Pt-Au-Ga compound Pt2AuGa2 [P4/mbm, no. 127], (100) slab, slab thickness = 3.7 Å by DFT-PBEsol (remark: doubtful) => work function Φ 4.90 eV
CaPdAs2 (calcium palladium arsenide) [Cmcm, no. 63], (001) slab, slab thickness = 4.6 Å by DFT-r2SCAN => work function Φ 4.30 eV
Ti4MoCo3 [P4/mmm], (110) surface, 10.7 Å film by DFT-HSE06 => work function Φ 4.34 eV
Pd-Cu-Ga compound Pd7Cu4Ga [P-3m1, no. 164], (10-10) slab, slab thickness = 7.3 Å by HISS => work function Φ 4.91 eV